Computed values

Calculations on aqueous [AuCl(OH)]⁻ (linear, singlet) with ωB97M-V/SMD//B3LYP-D4 with no outer waters yield a Wiberg bond order from Au to Cl of 0.44 and a Wiberg bond order from Au to hydroxide of 0.41. Calculations on [AuCl(OH)(H₂O)₂]⁺ in aqueous solution (square planar, singlet) with ωB97M-V/SMD//B3LYP-D4 with no outer waters yield a Wiberg bond order from Au to Cl of 0.60, a Wiberg bond order from Au to hydroxide of 0.62, a lowest Wiberg bond order from Au to water of 0.26 and a highest Wiberg bond order from Au to water of 0.27.